Simulation summary

Task: estimate the r2SCAN+rVV10 result for triclinic C15H10N4 in P-1.
Answer: nearest neighbours (C–H) 1.08 Å, nearest neighbours (C–N) 1.16 Å and nearest neighbours (C–C) 1.22 Å

Q: What does r2SCAN+rVV10 give for celecoxib form III (C17H14F3N3O2S)?
A: The nearest neighbours (H–N) is 1.02 Å, the nearest neighbours (C–H) is 1.08 Å, the nearest neighbours (C–N) is 1.33 Å, the nearest neighbours (C–F) is 1.35 Å, the nearest neighbours (N–N) is 1.35 Å and the nearest neighbours (C–C) is 1.38 Å.

Q: What does r2SCAN meta-GGA give for orthorhombic TmPdGe in Imm2?
A: The nearest neighbours (Pd–Ge) is 2.52 Å, the nearest neighbours (Tm–Pd) is 2.91 Å and the nearest neighbours (Tm–Ge) is 2.94 Å.

Task: estimate the r2SCAN meta-GGA result for tetragonal Mg2Ga2Sn in P4/mbm.
Answer: nearest neighbours (Ga–Ga) 2.63 Å, nearest neighbours (Mg–Ga) 2.79 Å and nearest neighbours (Sn–Sn) 3.20 Å

Q: What does r2SCAN meta-GGA give for cubic double perovskite Sr2YIrO6?
A: The nearest neighbours (Ir–O) is 1.94 Å, the nearest neighbours (Y–O) is 2.17 Å and the nearest neighbours (Sr–O) is 2.91 Å.

Q: What does r2SCAN meta-GGA give for cubic KAu (potassium auride) in Pm-3m?
A: The nearest neighbours (K–Au) is 3.40 Å.

Q: What does r2SCAN meta-GGA give for hexagonal CaLaGa in P63/mmc?
A: The nearest neighbours (La–Ga) is 3.10 Å and the nearest neighbours (Ca–Ca) is 3.47 Å.

Task: estimate the r2SCAN+U result for orthorhombic UTaO5 in P2221.
Answer: nearest neighbours (Ta–O) 1.80 Å and nearest neighbours (U–O) 2.04 Å

Task: estimate the r2SCAN+rVV10 result for UScPo3 in Cmcm.
Answer: nearest neighbours (Sc–Po) 2.91 Å and nearest neighbours (U–Po) 3.24 Å

Q: What does r2SCAN+rVV10 give for orthorhombic La5Si2Te2 in Cmce?
A: The nearest neighbours (Si–Si) is 2.55 Å, the nearest neighbours (La–Si) is 3.15 Å and the nearest neighbours (La–Te) is 3.30 Å.

Q: What does r2SCAN+rVV10 give for rhombohedral Rb4Dy3ScSe8 in R-3m?
A: The nearest neighbours (Sc–Se) is 2.78 Å, the nearest neighbours (Dy–Se) is 2.86 Å and the nearest neighbours (Rb–Se) is 3.37 Å.

Q: What does r2SCAN+U+rVV10 give for orthorhombic CsCrI3 (caesium chromium triiodide) in Pbcn?
A: The nearest neighbours (Cr–I) is 2.78 Å and the nearest neighbours (Cs–I) is 3.95 Å.

Q: What does r2SCAN+rVV10 give for monoclinic Cs2CrU2S6 in C2/m?
A: The nearest neighbours (Cr–S) is 2.48 Å, the nearest neighbours (U–S) is 2.70 Å and the nearest neighbours (Cs–S) is 3.46 Å.

Q: What does r2SCAN meta-GGA give for tetragonal La2RhZn3Ge4 in P-4m2?
A: The nearest neighbours (Zn–Ge) is 2.48 Å, the nearest neighbours (Rh–Ge) is 2.53 Å and the nearest neighbours (La–Ge) is 3.32 Å.

Q: What does r2SCAN meta-GGA give for monoclinic KMnCrSe3 in P21/m?
A: The nearest neighbours (Mn–Se) is 2.42 Å, the nearest neighbours (Cr–Se) is 2.51 Å and the nearest neighbours (K–Se) is 3.29 Å.

Q: What does r2SCAN meta-GGA give for Hf4Ni15Sn in P4/mmm?
A: The nearest neighbours (Hf–Ni) is 2.59 Å, the nearest neighbours (Ni–Ni) is 2.60 Å and the nearest neighbours (Ni–Sn) is 2.61 Å.

Task: estimate the r2SCAN meta-GGA result for hexagonal Nb4GaSnC2 in P-6m2.
Answer: nearest neighbours (Nb–C) 2.19 Å, nearest neighbours (Nb–Ga) 2.82 Å and nearest neighbours (Nb–Sn) 2.98 Å

Task: estimate the r2SCAN meta-GGA result for orthorhombic Cu3Zn2Ga in Cmmm.
Answer: nearest neighbours (Cu–Zn) 2.53 Å and nearest neighbours (Cu–Ga) 2.54 Å

Q: What does r2SCAN+rVV10 give for orthorhombic Rb2NaGaSb2 in Ibam?
A: The nearest neighbours (Ga–Sb) is 2.75 Å, the nearest neighbours (Na–Sb) is 3.14 Å and the nearest neighbours (Rb–Sb) is 3.59 Å.

Q: What does r2SCAN meta-GGA give for monoclinic Cr(Se2O5)(SeO4) in Cc?
A: The nearest neighbours (Se–O) is 1.59 Å and the nearest neighbours (Cr–O) is 1.82 Å.

Task: estimate the r2SCAN+rVV10 result for La6IrPt2Br3 in C2/m.
Answer: nearest neighbours (La–Ir) 2.82 Å, nearest neighbours (La–Pt) 2.89 Å and nearest neighbours (La–Br) 3.35 Å

Q: What does r2SCAN meta-GGA give for HfCo5Al4 in P4/mmm?
A: The nearest neighbours (Co–Al) is 2.48 Å and the nearest neighbours (Hf–Co) is 2.66 Å.

Task: estimate the r2SCAN+rVV10 result for BaGa2ZrCl8 in P2/m.
Answer: nearest neighbours (Zr–Cl) 2.43 Å, nearest neighbours (Ga–Cl) 2.80 Å and nearest neighbours (Ba–Cl) 3.06 Å

Q: What does r2SCAN meta-GGA give for tetragonal YNiPdGe2 in I-4m2?
A: The nearest neighbours (Ni–Ge) is 2.43 Å, the nearest neighbours (Pd–Ge) is 2.43 Å and the nearest neighbours (Y–Ge) is 3.18 Å.

Q: What does r2SCAN+U+rVV10 give for monoclinic NiNCl2 in C2/m?
A: The nearest neighbours (N–N) is 1.09 Å and the nearest neighbours (Ni–Cl) is 2.40 Å.

Q: What does r2SCAN meta-GGA give for orthorhombic Mg14ZrV in Amm2?
A: The nearest neighbours (Mg–V) is 2.99 Å, the nearest neighbours (Mg–Mg) is 3.05 Å and the nearest neighbours (Mg–Zr) is 3.09 Å.

Q: What does r2SCAN+rVV10 give for Rb2S2 in Immm?
A: The nearest neighbours (S–S) is 2.12 Å and the nearest neighbours (Rb–S) is 3.32 Å.

Task: estimate the r2SCAN meta-GGA result for monoclinic Au3Zn2Ga2 in C2/m.
Answer: nearest neighbours (Au–Ga) 2.56 Å and nearest neighbours (Au–Zn) 2.64 Å

Q: What does r2SCAN+U give for monoclinic LiCdPuO5 in C2/c?
A: The nearest neighbours (Pu–O) is 1.82 Å, the nearest neighbours (Li–O) is 1.94 Å and the nearest neighbours (Cd–O) is 2.09 Å.

Q: What does r2SCAN meta-GGA give for monoclinic Nb2Mn4Zn3C3 in C2/c?
A: The nearest neighbours (Mn–C) is 1.98 Å, the nearest neighbours (Nb–C) is 2.17 Å and the nearest neighbours (Zn–Zn) is 2.56 Å.

Q: What does r2SCAN+rVV10 give for orthorhombic BaCaZnSb2 in Cmc21?
A: The nearest neighbours (Zn–Sb) is 2.74 Å, the nearest neighbours (Ca–Sb) is 3.14 Å and the nearest neighbours (Ba–Sb) is 3.47 Å.

Task: estimate the r2SCAN meta-GGA result for Fe8RuS8 in Fm-3m.
Answer: nearest neighbours (Fe–S) 2.26 Å and nearest neighbours (Ru–S) 2.43 Å